Simulation summary

| Crystal | Space group | Case | Theory | Remark | Defect formation energy [eV] |
|---|---|---|---|---|---|
| Al$_7$Cu$_2$Y$_2$La | C2/m | neutral lanthanum on the yttrium site, 36-atom cell, from the pure elements | HSE06 | doubtful: it includes the strain energy of another functional's geometry | 0.36 |
| Bi$_2$SnLa | P4/mmm | neutral bismuth self-interstitial, 32-atom cell, from the pure elements | PBEsol | - | 1.84 |
| MgHf3Pd4 | P4/mmm | neutral N interstitial, 32-atom cell, from the pure elements | BEEF-vdW | doubtful: it includes the strain energy of another functional's geometry | -1.30 |
| Ni$_3$Sc$_3$Mg$_2$ | P6$_3$/mcm | neutral scandium on the magnesium site, 32-atom cell, from the pure elements | r²SCAN | - | -0.19 |
| Hf5ZrC4N2 | P3m1 | neutral C-on-N antisite (site 1 of 2), 48-atom cell, from the pure elements | r²SCAN+SOC | doubtful: it includes the strain energy of another functional's geometry | 1.64 |
| Sc4BiSb2 | I-42d | neutral Sb vacancy, 28-atom cell, from the pure elements | LDA | doubtful: it includes the strain energy of another functional's geometry | 4.06 |
| Ca4La2As3O2 | I4/mmm | neutral H interstitial, 44-atom cell, from the pure elements | r²SCAN | - | -0.76 |
| BiSn$_3$Pd$_{12}$ | P4/mmm | neutral bismuth on the tin site (site 1 of 2), 32-atom cell, from the pure elements | r²SCAN | - | 1.22 |
| Ag2CdSnS2Se2 | C2 | neutral Sn interstitial, 32-atom cell, from the pure elements | TPSS | doubtful: it includes the strain energy of another functional's geometry | 0.84 |
| Hf2TaS5Te | P3m1 | neutral S vacancy (site 4 of 5), 36-atom cell, from the pure elements | vdW-DF3-opt1 | doubtful: it includes the strain energy of another functional's geometry | 4.35 |
| Hg$_4$CdAs$_2$I$_4$ | P2$_1$ | neutral mercury vacancy (site 4 of 4), 44-atom cell, from the pure elements | HSE06 | doubtful: it includes the strain energy of another functional's geometry | 2.91 |
| Ga$_4$AgIr$_3$La$_2$ | P$\bar{4}$m2 | neutral lanthanum on the gallium site (site 2 of 3), 30-atom cell, from the pure elements | SOGGA | doubtful: it includes the strain energy of another functional's geometry | 0.38 |
| NiPd$_2$ | I4/mmm | neutral palladium vacancy, 27-atom cell, Pd-rich | r²SCAN | doubtful: the cells may be in different spin or electronic states, so their differences needn't come from the stated change | 1.36 |
| SnAlCu$_{14}$ | Amm2 | neutral boron interstitial defect, 48-atom cell, from the pure elements | PBEsol | - | 1.61 |
| AuRu$_2$Y$_5$ | Fmmm | neutral argon interstitial defect, 32-atom cell, from the pure elements | r²SCAN | - | 3.61 |
| In$_4$ZrSc$_5$ | P4/mmm | neutral indium on the zirconium site, 40-atom cell, from the pure elements | r²SCAN+D3(BJ) | - | -0.80 |